Simulation summary

## HfBe2 (P6/mmm), cell and coordinates from the r²SCAN meta-GGA
HSE06 results
remark: the lattice has imaginary phonons at 295 K in one or more functionals
⟨vF⟩: 6.71 ×10⁵ m/s

## amorphous InGaZnO_x (In/Ga/Zn molar ratio 2/1/1), O atom (bonded to 1 In, 1 Ga and 1 Zn; 3.07 Å from the defect) at an O vacancy (charge +2; the missing O was bonded to 2 In, 1 Ga and 1 Zn; nearest metals In at 2.1 Å, Zn at 2.4 Å, Ga at 2.4 Å, In at 2.7 Å and In at 3.5 Å)
HSE06 on r²SCAN geometries results
remark: such values missed their lab check; a learned potential made the glass; the structure isn't a minimum in HSE06
¹⁷O quadrupolar coupling constant C_Q: 5.41 MHz